trigonal Ni₂MnF₆ (No. 162) / r2SCAN+U / avg. Bader vol. (Ni) 8.7 Å3 / avg. Bader vol. (Mn) 10.1 Å3 / avg. Bader vol. (F) 12.9 Å3
tetragonal CsTlGeI₄ (No. 107) / r2SCAN+rVV10 / avg. Bader vol. (Cs) 40.5 Å3 / avg. Bader vol. (Tl) 37.2 Å3 / avg. Bader vol. (Ge) 18.6 Å3 / avg. Bader vol. (I) 49.9 Å3
rhombohedral YScCS (No. 160) / r2SCAN meta-GGA / avg. Bader vol. (Y) 13.8 Å3 / avg. Bader vol. (Sc) 10.2 Å3 / avg. Bader vol. (C) 19.5 Å3 / avg. Bader vol. (S) 25.0 Å3
orthorhombic Ti₄CuAl₃ (No. 51) / r2SCAN meta-GGA / avg. Bader vol. (Ti) 12.6 Å3 / avg. Bader vol. (Cu) 19.0 Å3 / avg. Bader vol. (Al) 18.7 Å3
monoclinic AlPoI (No. 14) / r2SCAN+rVV10 / avg. Bader vol. (Al) 9.7 Å3 / avg. Bader vol. (Po) 50.2 Å3 / avg. Bader vol. (I) 52.0 Å3
Ba4Y2Cu6O13 (Pmmm) / r2SCAN meta-GGA / avg. Bader vol. (Ba) 22.7 Å3 / avg. Bader vol. (Y) 11.8 Å3 / avg. Bader vol. (Cu) 12.0 Å3 / avg. Bader vol. (O) 12.4 Å3
orthorhombic Am₂PN₄ (No. 62) / r2SCAN meta-GGA / avg. Bader vol. (Am) 16.8 Å3 / avg. Bader vol. (P) 3.2 Å3 / avg. Bader vol. (N) 12.8 Å3
Co2P-type MnFeP / r2SCAN meta-GGA / avg. Bader vol. (Mn) 10.1 Å3 / avg. Bader vol. (Fe) 10.3 Å3 / avg. Bader vol. (P) 14.4 Å3